Cs2Sb2OTe3 (space group #1) by GGA-PBEsol => calculated VBM–CBM gap 1.20 eV